Simulation summary

As_Si substitution at the metastable configuration of the coincidence-site-lattice interface between C54 TiSi2(001) and N-terminated wurtzite AlN(000-1), replacing Si 2.8 Å from the interface plane, one solute atom every 0.79 nm², surface cells coinciding 4:9, rotation angle 0.1°, AlN strained 2.5%/1.9%, a-shortest, c-longest axis setting / r2SCAN (remark: not checked against measurements; an idealized interface, with no sites tried inside the AlN; the clean interface may be only metastable) / segregation energy from a substitutional site in bulk TiSi2 (negative if bound) -0.03 eV
W substituting for Si at the coincidence interface of C54 TiSi2(001) with two sheets of graphene, substituting for Si 3.7 Å from the interface plane, one solute atom per 0.59 nm², matched at 1:4 surface cells, rotated by 0.1°, graphene strained by -2.8% and -3.4%, with a the shortest axis and c the longest / r²SCAN+rVV10 (remark: not checked against measurements; an idealized interface, with no sites tried inside the graphene) / segregation energy from a substitutional site in bulk TiSi2 (negative if bound) -0.75 eV
Al substituting for Si at the coherent interface of C54 TiSi2(001) with O-terminated α-quartz SiO2(0001), substituting for Si 1.3 Å from the interface plane, one solute atom per 0.59 nm², matched at 1:1 surface cells, rotated by 0.1°, SiO2 strained by -2.9% and -3.4%, with a the shortest axis and c the longest / r2SCAN (remark: not checked against measurements; an idealized interface, with no sites tried inside the SiO2) / segregation energy from a substitutional site in bulk TiSi2 (negative if bound) -0.25 eV
TiSi2 (Strukturbericht C54), (131) twin boundary, Co on Ti site, Ti-site substitution at a distance of 1.0 Å from the boundary plane, 0.73 nm² per solute atom, lattice parameters ordered a < b < c / r2SCAN (remark: not checked against measurements) / segregation energy from a substitutional site in bulk TiSi2 (negative if bound) -0.76 eV
Co substituting for Ti at the coincidence interface of C54 TiSi2(001) with Ta-terminated WC-type TaN(0001), substituting for Ti 1.8 Å from the interface plane, one solute atom per 1.38 nm², matched at 7:19 surface cells, rotated by 4.2°, TaN strained by -1.2% and -1.8%, with a the shortest axis and c the longest / r2SCAN (remark: not checked against measurements; an idealized interface, with no sites tried inside the TaN; may depend strongly on the coverage; the host has moments that may be an artifact) / segregation energy from a substitutional site in bulk TiSi2 (negative if bound) -1.82 eV
Al in place of Si at the coincidence-lattice heterointerface of C54 TiSi2(001) and body-centred cubic Ta(110), one impurity atom per 1.18 nm², supercell of 6:15 surface unit cells, 10.7° in-plane rotation, 1.6% and 0.2% strain applied to tantalum, indexed with a < b < c / r2SCAN (remark: not checked against measurements; an idealized interface, with no sites tried inside the Ta) / segregation energy from a substitutional site in bulk TiSi2 (negative if bound) (most stable site) -0.68 eV